Relaxed structures from a DFT study of B on Ga's site at the Ga core of the 30° Shockley partial in GaSb (F-43m)

They can include metastable forms and reference structures, such as a clean host or a free molecule. Learned potentials proposed many of the starting structures, and made any amorphous part.

The host alone in the perfect supercell (288 Ga and 288 Sb atoms), relaxed in r2SCAN:
576
Lattice="22.5373 -21.2484 0 22.5373 21.2484 0 0 0 17.3492" pbc="T T T"
Sb 22.537 -18.592 0
Ga 25.041 -17.707 0
Sb 17.529 -15.051 0
Sb 25.041 -15.051 0
Ga 20.033 -14.166 0
Ga 27.546 -14.166 0
Sb 12.521 -11.51 0
Sb 20.033 -11.509 0
Sb 27.546 -11.509 0
Ga 15.025 -10.624 0
Ga 22.537 -10.624 0
Ga 30.05 -10.624 0
Sb 15.025 -7.968 0
Sb 22.537 -7.968 0
Sb 30.05 -7.968 0
Ga 10.017 -7.083 0
Ga 17.529 -7.083 0
Ga 25.041 -7.083 0
Ga 32.554 -7.083 0
Sb 10.017 -4.427 0
Sb 17.529 -4.427 0
Sb 25.041 -4.427 0
Sb 32.554 -4.427 0
Sb 40.066 -4.427 0
Ga 5.008 -3.541 0
Ga 12.521 -3.541 0
Ga 20.033 -3.541 0
Ga 27.546 -3.541 0
Ga 35.058 -3.541 0
Sb 5.008 -0.885 0
Sb 12.521 -0.885 0
Sb 20.033 -0.885 0
Sb 27.546 -0.885 0
Sb 35.058 -0.885 0
Sb 42.571 -0.885 0
Ga 0 0 0
Ga 7.512 0 0
Ga 15.025 0 0
Ga 22.537 0 0
Ga 30.05 0 0
Ga 37.562 0 0
Sb 7.512 2.656 0
Sb 15.025 2.656 0
Sb 22.537 2.656 0
Sb 30.05 2.656 0
Sb 37.562 2.656 0
Ga 10.017 3.541 0
Ga 17.529 3.541 0
Ga 25.041 3.541 0
Ga 32.554 3.541 0
Ga 40.066 3.541 0
Sb 10.017 6.197 0
Sb 17.529 6.197 0
Sb 25.041 6.197 0
Sb 32.554 6.197 0
Ga 12.521 7.083 0
Ga 20.033 7.083 0
Ga 27.546 7.083 0
Ga 35.058 7.083 0
Sb 12.521 9.739 0
Sb 20.033 9.739 0
Sb 27.546 9.739 0
Ga 15.025 10.624 0
Ga 22.537 10.624 0
Ga 30.05 10.624 0
Sb 15.025 13.28 0
Sb 22.537 13.28 0
Sb 30.05 13.28 0
Ga 17.529 14.166 0
Ga 25.041 14.166 0
Sb 25.041 16.822 0
Ga 20.033 17.707 0
Ga 21.285 -17.707 2.169
Sb 21.285 -15.051 2.169
Sb 28.798 -15.051 2.169
Ga 16.277 -14.166 2.169
Ga 23.789 -14.166 2.169
Sb 16.277 -11.509 2.169
Sb 23.789 -11.509 2.169
Sb 31.302 -11.51 2.169
Ga 11.269 -10.624 2.169
Ga 18.781 -10.624 2.169
Ga 26.294 -10.624 2.169
Sb 11.269 -7.968 2.169
Sb 18.781 -7.968 2.169
Sb 26.294 -7.968 2.169
Sb 33.806 -7.968 2.169
Ga 13.773 -7.083 2.169
Ga 21.285 -7.083 2.169
Ga 28.798 -7.083 2.169
Ga 36.31 -7.083 2.169
Sb 6.26 -4.427 2.169
Sb 13.773 -4.427 2.169
Sb 21.285 -4.427 2.169
Sb 28.798 -4.427 2.169
Sb 36.31 -4.427 2.169
Ga 8.764 -3.541 2.169
Ga 16.277 -3.541 2.169
Ga 23.789 -3.541 2.169
Ga 31.302 -3.541 2.169
Ga 38.814 -3.541 2.169
Sb 1.252 -0.885 2.169
Sb 8.764 -0.885 2.169
Sb 16.277 -0.885 2.169
Sb 23.789 -0.885 2.169
Sb 31.302 -0.885 2.169
Sb 38.814 -0.885 2.169
Ga 3.756 0 2.169
Ga 11.269 0 2.169
Ga 18.781 0 2.169
Ga 26.294 0 2.169
Ga 33.806 0 2.169
Ga 41.318 0 2.169
Sb 3.756 2.656 2.169
Sb 11.269 2.656 2.169
Sb 18.781 2.656 2.169
Sb 26.294 2.656 2.169
Sb 33.806 2.656 2.169
Sb 41.318 2.656 2.169
Ga 6.26 3.541 2.169
Ga 13.773 3.541 2.169
Ga 21.285 3.541 2.169
Ga 28.798 3.541 2.169
Ga 36.31 3.541 2.169
Sb 13.773 6.197 2.169
Sb 21.285 6.197 2.169
Sb 28.798 6.197 2.169
Sb 36.31 6.197 2.169
Ga 8.764 7.083 2.169
Ga 16.277 7.083 2.169
Ga 23.789 7.083 2.169
Ga 31.302 7.083 2.169
Sb 16.277 9.739 2.169
Sb 23.789 9.739 2.169
Sb 31.302 9.739 2.169
Ga 11.269 10.624 2.169
Ga 18.781 10.624 2.169
Ga 26.294 10.624 2.169
Sb 18.781 13.28 2.169
Sb 26.294 13.28 2.169
Ga 21.285 14.166 2.169
Ga 28.798 14.166 2.169
Sb 21.285 16.822 2.169
Ga 23.789 17.707 2.169
Sb 22.537 -18.592 4.337
Ga 25.041 -17.707 4.337
Sb 17.529 -15.051 4.337
Sb 25.041 -15.051 4.337
Ga 20.033 -14.166 4.337
Ga 27.546 -14.166 4.337
Sb 12.521 -11.51 4.337
Sb 20.033 -11.509 4.337
Sb 27.546 -11.509 4.337
Ga 15.025 -10.624 4.337
Ga 22.537 -10.624 4.337
Ga 30.05 -10.624 4.337
Sb 15.025 -7.968 4.337
Sb 22.537 -7.968 4.337
Sb 30.05 -7.968 4.337
Ga 10.017 -7.083 4.337
Ga 17.529 -7.083 4.337
Ga 25.041 -7.083 4.337
Ga 32.554 -7.083 4.337
Sb 10.017 -4.427 4.337
Sb 17.529 -4.427 4.337
Sb 25.041 -4.427 4.337
Sb 32.554 -4.427 4.337
Sb 40.066 -4.427 4.337
Ga 5.008 -3.541 4.337
Ga 12.521 -3.541 4.337
Ga 20.033 -3.541 4.337
Ga 27.546 -3.541 4.337
Ga 35.058 -3.541 4.337
Sb 5.008 -0.885 4.337
Sb 12.521 -0.885 4.337
Sb 20.033 -0.885 4.337
Sb 27.546 -0.885 4.337
Sb 35.058 -0.885 4.337
Sb 42.571 -0.885 4.337
Ga 0 0 4.337
Ga 7.512 0 4.337
Ga 15.025 0 4.337
Ga 22.537 0 4.337
Ga 30.05 0 4.337
Ga 37.562 0 4.337
Sb 7.512 2.656 4.337
Sb 15.025 2.656 4.337
Sb 22.537 2.656 4.337
Sb 30.05 2.656 4.337
Sb 37.562 2.656 4.337
Ga 10.017 3.541 4.337
Ga 17.529 3.541 4.337
Ga 25.041 3.541 4.337
Ga 32.554 3.541 4.337
Ga 40.066 3.541 4.337
Sb 10.017 6.197 4.337
Sb 17.529 6.197 4.337
Sb 25.041 6.197 4.337
Sb 32.554 6.197 4.337
Ga 12.521 7.083 4.337
Ga 20.033 7.083 4.337
Ga 27.546 7.083 4.337
Ga 35.058 7.083 4.337
Sb 12.521 9.739 4.337
Sb 20.033 9.739 4.337
Sb 27.546 9.739 4.337
Ga 15.025 10.624 4.337
Ga 22.537 10.624 4.337
Ga 30.05 10.624 4.337
Sb 15.025 13.28 4.337
Sb 22.537 13.28 4.337
Sb 30.05 13.28 4.337
Ga 17.529 14.166 4.337
Ga 25.041 14.166 4.337
Sb 25.041 16.822 4.337
Ga 20.033 17.707 4.337
Ga 21.285 -17.707 6.506
Sb 21.285 -15.051 6.506
Sb 28.798 -15.051 6.506
Ga 16.277 -14.166 6.506
Ga 23.789 -14.166 6.506
Sb 16.277 -11.509 6.506
Sb 23.789 -11.509 6.506
Sb 31.302 -11.51 6.506
Ga 11.269 -10.624 6.506
Ga 18.781 -10.624 6.506
Ga 26.294 -10.624 6.506
Sb 11.269 -7.968 6.506
Sb 18.781 -7.968 6.506
Sb 26.294 -7.968 6.506
Sb 33.806 -7.968 6.506
Ga 13.773 -7.083 6.506
Ga 21.285 -7.083 6.506
Ga 28.798 -7.083 6.506
Ga 36.31 -7.083 6.506
Sb 6.26 -4.427 6.506
Sb 13.773 -4.427 6.506
Sb 21.285 -4.427 6.506
Sb 28.798 -4.427 6.506
Sb 36.31 -4.427 6.506
Ga 8.764 -3.541 6.506
Ga 16.277 -3.541 6.506
Ga 23.789 -3.541 6.506
Ga 31.302 -3.541 6.506
Ga 38.814 -3.541 6.506
Sb 1.252 -0.885 6.506
Sb 8.764 -0.885 6.506
Sb 16.277 -0.885 6.506
Sb 23.789 -0.885 6.506
Sb 31.302 -0.885 6.506
Sb 38.814 -0.885 6.506
Ga 3.756 0 6.506
Ga 11.269 0 6.506
Ga 18.781 0 6.506
Ga 26.294 0 6.506
Ga 33.806 0 6.506
Ga 41.318 0 6.506
Sb 3.756 2.656 6.506
Sb 11.269 2.656 6.506
Sb 18.781 2.656 6.506
Sb 26.294 2.656 6.506
Sb 33.806 2.656 6.506
Sb 41.318 2.656 6.506
Ga 6.26 3.541 6.506
Ga 13.773 3.541 6.506
Ga 21.285 3.541 6.506
Ga 28.798 3.541 6.506
Ga 36.31 3.541 6.506
Sb 13.773 6.197 6.506
Sb 21.285 6.197 6.506
Sb 28.798 6.197 6.506
Sb 36.31 6.197 6.506
Ga 8.764 7.083 6.506
Ga 16.277 7.083 6.506
Ga 23.789 7.083 6.506
Ga 31.302 7.083 6.506
Sb 16.277 9.739 6.506
Sb 23.789 9.739 6.506
Sb 31.302 9.739 6.506
Ga 11.269 10.624 6.506
Ga 18.781 10.624 6.506
Ga 26.294 10.624 6.506
Sb 18.781 13.28 6.506
Sb 26.294 13.28 6.506
Ga 21.285 14.166 6.506
Ga 28.798 14.166 6.506
Sb 21.285 16.822 6.506
Ga 23.789 17.707 6.506
Sb 22.537 -18.592 8.675
Ga 25.041 -17.707 8.675
Sb 17.529 -15.051 8.675
Sb 25.041 -15.051 8.675
Ga 20.033 -14.166 8.675
Ga 27.546 -14.166 8.675
Sb 12.521 -11.51 8.675
Sb 20.033 -11.509 8.675
Sb 27.546 -11.509 8.675
Ga 15.025 -10.624 8.675
Ga 22.537 -10.624 8.675
Ga 30.05 -10.624 8.675
Sb 15.025 -7.968 8.675
Sb 22.537 -7.968 8.675
Sb 30.05 -7.968 8.675
Ga 10.017 -7.083 8.675
Ga 17.529 -7.083 8.675
Ga 25.041 -7.083 8.675
Ga 32.554 -7.083 8.675
Sb 10.017 -4.427 8.675
Sb 17.529 -4.427 8.675
Sb 25.041 -4.427 8.675
Sb 32.554 -4.427 8.675
Sb 40.066 -4.427 8.675
Ga 5.008 -3.541 8.675
Ga 12.521 -3.541 8.675
Ga 20.033 -3.541 8.675
Ga 27.546 -3.541 8.675
Ga 35.058 -3.541 8.675
Sb 5.008 -0.885 8.675
Sb 12.521 -0.885 8.675
Sb 20.033 -0.885 8.675
Sb 27.546 -0.885 8.675
Sb 35.058 -0.885 8.675
Sb 42.571 -0.885 8.675
Ga 0 0 8.675
Ga 7.512 0 8.675
Ga 15.025 0 8.675
Ga 22.537 0 8.675
Ga 30.05 0 8.675
Ga 37.562 0 8.675
Sb 7.512 2.656 8.675
Sb 15.025 2.656 8.675
Sb 22.537 2.656 8.675
Sb 30.05 2.656 8.675
Sb 37.562 2.656 8.675
Ga 10.017 3.541 8.675
Ga 17.529 3.541 8.675
Ga 25.041 3.541 8.675
Ga 32.554 3.541 8.675
Ga 40.066 3.541 8.675
Sb 10.017 6.197 8.675
Sb 17.529 6.197 8.675
Sb 25.041 6.197 8.675
Sb 32.554 6.197 8.675
Ga 12.521 7.083 8.675
Ga 20.033 7.083 8.675
Ga 27.546 7.083 8.675
Ga 35.058 7.083 8.675
Sb 12.521 9.739 8.675
Sb 20.033 9.739 8.675
Sb 27.546 9.739 8.675
Ga 15.025 10.624 8.675
Ga 22.537 10.624 8.675
Ga 30.05 10.624 8.675
Sb 15.025 13.28 8.675
Sb 22.537 13.28 8.675
Sb 30.05 13.28 8.675
Ga 17.529 14.166 8.675
Ga 25.041 14.166 8.675
Sb 25.041 16.822 8.675
Ga 20.033 17.707 8.675
Ga 21.285 -17.707 10.843
Sb 21.285 -15.051 10.843
Sb 28.798 -15.051 10.843
Ga 16.277 -14.166 10.843
Ga 23.789 -14.166 10.843
Sb 16.277 -11.509 10.843
Sb 23.789 -11.509 10.843
Sb 31.302 -11.51 10.843
Ga 11.269 -10.624 10.843
Ga 18.781 -10.624 10.843
Ga 26.294 -10.624 10.843
Sb 11.269 -7.968 10.843
Sb 18.781 -7.968 10.843
Sb 26.294 -7.968 10.843
Sb 33.806 -7.968 10.843
Ga 13.773 -7.083 10.843
Ga 21.285 -7.083 10.843
Ga 28.798 -7.083 10.843
Ga 36.31 -7.083 10.843
Sb 6.26 -4.427 10.843
Sb 13.773 -4.427 10.843
Sb 21.285 -4.427 10.843
Sb 28.798 -4.427 10.843
Sb 36.31 -4.427 10.843
Ga 8.764 -3.541 10.843
Ga 16.277 -3.541 10.843
Ga 23.789 -3.541 10.843
Ga 31.302 -3.541 10.843
Ga 38.814 -3.541 10.843
Sb 1.252 -0.885 10.843
Sb 8.764 -0.885 10.843
Sb 16.277 -0.885 10.843
Sb 23.789 -0.885 10.843
Sb 31.302 -0.885 10.843
Sb 38.814 -0.885 10.843
Ga 3.756 0 10.843
Ga 11.269 0 10.843
Ga 18.781 0 10.843
Ga 26.294 0 10.843
Ga 33.806 0 10.843
Ga 41.318 0 10.843
Sb 3.756 2.656 10.843
Sb 11.269 2.656 10.843
Sb 18.781 2.656 10.843
Sb 26.294 2.656 10.843
Sb 33.806 2.656 10.843
Sb 41.318 2.656 10.843
Ga 6.26 3.541 10.843
Ga 13.773 3.541 10.843
Ga 21.285 3.541 10.843
Ga 28.798 3.541 10.843
Ga 36.31 3.541 10.843
Sb 13.773 6.197 10.843
Sb 21.285 6.197 10.843
Sb 28.798 6.197 10.843
Sb 36.31 6.197 10.843
Ga 8.764 7.083 10.843
Ga 16.277 7.083 10.843
Ga 23.789 7.083 10.843
Ga 31.302 7.083 10.843
Sb 16.277 9.739 10.843
Sb 23.789 9.739 10.843
Sb 31.302 9.739 10.843
Ga 11.269 10.624 10.843
Ga 18.781 10.624 10.843
Ga 26.294 10.624 10.843
Sb 18.781 13.28 10.843
Sb 26.294 13.28 10.843
Ga 21.285 14.166 10.843
Ga 28.798 14.166 10.843
Sb 21.285 16.822 10.843
Ga 23.789 17.707 10.843
Sb 22.537 -18.592 13.012
Ga 25.041 -17.707 13.012
Sb 17.529 -15.051 13.012
Sb 25.041 -15.051 13.012
Ga 20.033 -14.166 13.012
Ga 27.546 -14.166 13.012
Sb 12.521 -11.51 13.012
Sb 20.033 -11.509 13.012
Sb 27.546 -11.509 13.012
Ga 15.025 -10.624 13.012
Ga 22.537 -10.624 13.012
Ga 30.05 -10.624 13.012
Sb 15.025 -7.968 13.012
Sb 22.537 -7.968 13.012
Sb 30.05 -7.968 13.012
Ga 10.017 -7.083 13.012
Ga 17.529 -7.083 13.012
Ga 25.041 -7.083 13.012
Ga 32.554 -7.083 13.012
Sb 10.017 -4.427 13.012
Sb 17.529 -4.427 13.012
Sb 25.041 -4.427 13.012
Sb 32.554 -4.427 13.012
Sb 40.066 -4.427 13.012
Ga 5.008 -3.541 13.012
Ga 12.521 -3.541 13.012
Ga 20.033 -3.541 13.012
Ga 27.546 -3.541 13.012
Ga 35.058 -3.541 13.012
Sb 5.008 -0.885 13.012
Sb 12.521 -0.885 13.012
Sb 20.033 -0.885 13.012
Sb 27.546 -0.885 13.012
Sb 35.058 -0.885 13.012
Sb 42.571 -0.885 13.012
Ga 0 0 13.012
Ga 7.512 0 13.012
Ga 15.025 0 13.012
Ga 22.537 0 13.012
Ga 30.05 0 13.012
Ga 37.562 0 13.012
Sb 7.512 2.656 13.012
Sb 15.025 2.656 13.012
Sb 22.537 2.656 13.012
Sb 30.05 2.656 13.012
Sb 37.562 2.656 13.012
Ga 10.017 3.541 13.012
Ga 17.529 3.541 13.012
Ga 25.041 3.541 13.012
Ga 32.554 3.541 13.012
Ga 40.066 3.541 13.012
Sb 10.017 6.197 13.012
Sb 17.529 6.197 13.012
Sb 25.041 6.197 13.012
Sb 32.554 6.197 13.012
Ga 12.521 7.083 13.012
Ga 20.033 7.083 13.012
Ga 27.546 7.083 13.012
Ga 35.058 7.083 13.012
Sb 12.521 9.739 13.012
Sb 20.033 9.739 13.012
Sb 27.546 9.739 13.012
Ga 15.025 10.624 13.012
Ga 22.537 10.624 13.012
Ga 30.05 10.624 13.012
Sb 15.025 13.28 13.012
Sb 22.537 13.28 13.012
Sb 30.05 13.28 13.012
Ga 17.529 14.166 13.012
Ga 25.041 14.166 13.012
Sb 25.041 16.822 13.012
Ga 20.033 17.707 13.012
Ga 21.285 -17.707 15.181
Sb 21.285 -15.051 15.181
Sb 28.798 -15.051 15.181
Ga 16.277 -14.166 15.181
Ga 23.789 -14.166 15.181
Sb 16.277 -11.509 15.181
Sb 23.789 -11.509 15.181
Sb 31.302 -11.51 15.181
Ga 11.269 -10.624 15.181
Ga 18.781 -10.624 15.181
Ga 26.294 -10.624 15.181
Sb 11.269 -7.968 15.181
Sb 18.781 -7.968 15.181
Sb 26.294 -7.968 15.181
Sb 33.806 -7.968 15.181
Ga 13.773 -7.083 15.181
Ga 21.285 -7.083 15.181
Ga 28.798 -7.083 15.181
Ga 36.31 -7.083 15.181
Sb 6.26 -4.427 15.181
Sb 13.773 -4.427 15.181
Sb 21.285 -4.427 15.181
Sb 28.798 -4.427 15.181
Sb 36.31 -4.427 15.181
Ga 8.764 -3.541 15.181
Ga 16.277 -3.541 15.181
Ga 23.789 -3.541 15.181
Ga 31.302 -3.541 15.181
Ga 38.814 -3.541 15.181
Sb 1.252 -0.885 15.181
Sb 8.764 -0.885 15.181
Sb 16.277 -0.885 15.181
Sb 23.789 -0.885 15.181
Sb 31.302 -0.885 15.181
Sb 38.814 -0.885 15.181
Ga 3.756 0 15.181
Ga 11.269 0 15.181
Ga 18.781 0 15.181
Ga 26.294 0 15.181
Ga 33.806 0 15.181
Ga 41.318 0 15.181
Sb 3.756 2.656 15.181
Sb 11.269 2.656 15.181
Sb 18.781 2.656 15.181
Sb 26.294 2.656 15.181
Sb 33.806 2.656 15.181
Sb 41.318 2.656 15.181
Ga 6.26 3.541 15.181
Ga 13.773 3.541 15.181
Ga 21.285 3.541 15.181
Ga 28.798 3.541 15.181
Ga 36.31 3.541 15.181
Sb 13.773 6.197 15.181
Sb 21.285 6.197 15.181
Sb 28.798 6.197 15.181
Sb 36.31 6.197 15.181
Ga 8.764 7.083 15.181
Ga 16.277 7.083 15.181
Ga 23.789 7.083 15.181
Ga 31.302 7.083 15.181
Sb 16.277 9.739 15.181
Sb 23.789 9.739 15.181
Sb 31.302 9.739 15.181
Ga 11.269 10.624 15.181
Ga 18.781 10.624 15.181
Ga 26.294 10.624 15.181
Sb 18.781 13.28 15.181
Sb 26.294 13.28 15.181
Ga 21.285 14.166 15.181
Ga 28.798 14.166 15.181
Sb 21.285 16.822 15.181
Ga 23.789 17.707 15.181
